Calculated properties

| Crystal | Symmetry | Theory | Result |
|---|---|---|---|
| CsMgAcF6 | Imma | r2SCAN meta-GGA | electron mass (along a) 0.48 m_e; electron mass (along b) 0.52 m_e; electron mass (along c) 0.53 m_e |
| NiTaO4 | I41md | r2SCAN+U | electron mass (in the ab plane) 5.3 m_e; electron mass (along c) 5.7 m_e |
| Ba5(BO3)3F | Pnma | r2SCAN meta-GGA | electron mass (along a) 0.53 m_e; electron mass (along b) 0.67 m_e; electron mass (along c) 0.67 m_e |
| Ca4MgS5 | Immm | r2SCAN meta-GGA | electron mass (along b) 0.45 m_e; electron mass (along a) 0.45 m_e; electron mass (along c) 0.48 m_e |
| RbSn3Cl7 | C2/m | r2SCAN+rVV10 | electron mass (at 6° from [101]) 0.32 m_e; electron mass (along b) 0.46 m_e; electron mass (at 20° from [10−1]) 2.8 m_e |
| BaCo(SeO3)2 | C2/c | r2SCAN+U | electron mass (along a) 4.6 m_e; electron mass (along b) 6.5 m_e |
| K2HgPt(CN)6·2H2O | P21/c | r2SCAN+rVV10 | electron mass (along b) 0.28 m_e; electron mass (along c) 0.86 m_e |
| InSn3Cl7 | C2/m | r2SCAN+rVV10 | electron mass (at 15° from the normal to the bc plane) 0.60 m_e; electron mass (along b) 1.3 m_e; electron mass (at 15° from c) 1.4 m_e |
| SrGeSe2 | C2/c | r2SCAN+rVV10 | electron mass (at 7° from a) 0.25 m_e; electron mass (along b) 0.28 m_e; electron mass (at 7° from the normal to the ab plane) 3.0 m_e |
| PbCd2MnCl8 | P2/m | r2SCAN+U+rVV10 | electron mass (at 15° from [10−1]) 1.9 m_e; electron mass (across that direction) 0.56 m_e |
| RbSi3As3 | Pbam | r2SCAN+rVV10 | electron mass (along c) 0.14 m_e; electron mass (along b) 2.5 m_e; electron mass (along a) 6.2 m_e |
| KLaZrO4 | P-421m | r2SCAN meta-GGA | electron mass (in the ab plane) 0.58 m_e |